Calculated properties

At the mBJ level, scheelite SrWO4 (I41/a) (-3% uniaxial strain along [110]) shows a calculated Eg^dir of 5.480 eV.
At the DFT-LDA level, MnCdGe2As4 (I-4) shows a near-Fermi-level density of states (DOS, window half-width ≈ 0.2 eV) of 0.170 states/eV per atom, a spin polarisation in the vicinity of the Fermi level of -29.89 % and a highest spin magnetic moment among all atomic sites of 3.933 Bohr magnetons.
At the r2SCAN+SOC level, manganese aluminum (MnAl) (Pm-3m, no. 221) shows a total magnetic moment per atom of 1.60 μB per atom.
According to hybrid DFT (HSE06), Ba2BiO6Sc (P4/mmm, no. 123) (P4/mmm-ordered, unlike-pair fraction 67%) has a calculated band-gap energy of 2.09 eV.
At the DFT (PBEsol) level, GaO8V3 (Cm, no. 8) (ferromagnetic) shows an average volume per atom of 11.2 Å³/atom.
According to EAM (force field), Au5Ta (P4/mmm, no. 123) (remark: doubtful: it relaxed to a cell whose proportions differ from the given one's by over 8%; without LO-TO splitting) has a maximum zone-center phonon frequency (no LO-TO splitting) of 123 cm⁻¹.
According to DFT (PBEsol), Co2FePt2 (Imm2, no. 44) has an average volume per atom of 12.7 Å³/atom.
At the DFT (PBEsol) level, MgY2 (I4/mmm) (+0.75% biaxial strain in the (100) plane) shows a near-Fermi-level density of states (DOS, window half-width ≈ 0.2 eV) of 1.477 states/eV per atom, an average Fermi velocity of 1.941 10⁵ m/s, a ΔE vs. the undeformed cell of 0.749 meV atom⁻¹ and a direction-averaged in-plane stress σip (positive for tension) of 0.477 GPa.
According to rVV10, C8H6N2O2Se4 (P-1, no. 2) has an average volume per atom of 13.0 Å³/atom.
At the SevenNet-l3i5 (machine-learned potential) level, Zr3Co2Cu (Cmmm) (remark: without LO-TO splitting) shows a maximum zone-center phonon frequency (no LO-TO splitting) of 184 cm⁻¹.
According to r2SCAN+D3(BJ), MgY2Cu2 (P4/mbm) has a formation enthalpy of -0.23 eV/atom.
At the DFT (PBEsol) level, BeMg3SeTe3 (Amm2) shows an electron effective mass of 0.23 mₑ.